First-principles data

CoH on the (0001) surface of cobalt by rev-vdW-DF2 (remark: some starts fell apart, so it may be short-lived) → shortest cobalt-cobalt bond from adsorbate to surface 2.19 Å, minimum adsorbate–surface H–Co distance 1.78 Å, adsorbate Co–H bond length 1.81 Å